At the r²SCAN level, intermetallic RhPd5Pt6 (Immm) shows a μ_0M_s of 0.34 T and a DOS spin polarization at EF of -25 %.
According to r²SCAN+rVV10, Rb4Pu3HfS8 (rubidium plutonium hafnium sulfide) (R-3m) has a μ_0M_s of 0.43 T and a DOS spin polarization at EF of 100 %.